Simulation summary

Formula & Case & Theory & Result \\
\hline
the reactant complex of the gas-phase protolysis WH2Cp2 + CH3CH(CH3)OH → WH(CH3CH(CH3)O)Cp2 + H2 & singlet & ωB97X-D3(BJ) & interatomic distance for the H-H bond made in the reaction 1.93 angstrom; bond order (Mayer) of the H-H bond created by the reaction 0.04 \\
transition state of the gas-phase protolysis SiH(N(CH3)2)3 + CH3OH → Si(N(CH3)2)3(OCH3) + H2 & singlet path & ωB97X-D3(BJ) & interatomic distance of the nascent H-H bond 1.17 angstrom; Mayer bond order of the forming H-H bond 0.34 \\
the reactant complex of the gas-phase reaction MoH2Cp2 + Si(OOH)(OSiH3)3 → MoH(OOSi(OSiH3)3)Cp2 + H2 & singlet; second reactant: a molecular model of a hydroperoxide; surface modeled: silica & ωB97X-D3(BJ) & interatomic distance for the H-H bond made in the reaction 1.73 angstrom; bond order (Mayer) of the H-H bond created by the reaction 0.04 \\